Computed values

RbPtF6 (space group R-3m, No. 166) was studied in GGA-PBEsol, where its volume equals 16 Å^3/atom.